{"compound": "CH3C(CH)OH* dissociation to CH3C(CH)O* + H* on the RhAl(110) surface exposing both Al and Rh", "method": "r2SCAN+rVV10//rev-vdW-DF2", "remark": "not checked against measurements", "reaction energy for separately adsorbed reactants and products [eV]": -0.75}
{"compound": "reaction Ni(Cp)* + H* → Ni* + CpH* on Ni(111)", "method": "rev-vdW-DF2", "remark": "this method puts whole depositions too far uphill", "reaction energy for separately adsorbed reactants and products [eV]": 0.79}
{"compound": "Cu2O(100) with 5.6 bridging OH per nm² (a model of copper's native oxide)", "system": "reaction MoOCl4 → MoOCl3* + Cl*, 1.43 nm² cell", "method": "optB88-vdW//r2SCAN+rVV10", "remark": "not checked against measurements", "energy change of reaction from isolated reactants to adsorbed products [eV]": -1.77}
{"compound": "Zn–ligand bond cleavage in Zn(N(CH3)2)* to give Zn* + N(CH3)2* on Mo(110)", "method": "RPBE//rev-vdW-DF2", "remark": "this method puts whole depositions too far uphill", "reaction energy for separately adsorbed reactants and products [eV]": -0.41}
{"compound": "elementary step SiHF3* + * → SiF3* + H* on TaSi2(10-12) with Si termination", "method": "optB88-vdW//rev-vdW-DF2", "remark": "not checked against measurements", "reaction energy for separately adsorbed reactants and products [eV]": -0.57}
{"compound": "reaction Ru(PF3)* → Ru* + PF3* on Ru(0001) precovered with 5.9 CO per nm²", "system": "supercell area of 1.02 nm²", "method": "r2SCAN+rVV10//rev-vdW-DF2", "remark": "this method puts whole depositions too far uphill", "reaction energy for separately adsorbed reactants and products [eV]": -0.14}
{"compound": "reaction Ti(N(CH3)2)3Cp(NH)* → Ti(N(CH3)2)2Cp(NH)* + N(CH3)2* on N/Ti-terminated TiN(100)", "method": "RPBE//rev-vdW-DF2", "remark": "this method puts whole depositions too far uphill", "reaction energy for separately adsorbed reactants and products [eV]": -1.30}
{"compound": "elementary step CH2CC* + * → CHCC* + H* on Al3Ta(110) with Al termination", "method": "RPBE//rev-vdW-DF2", "remark": "not checked against measurements", "reaction energy for separately adsorbed reactants and products [eV]": -0.07}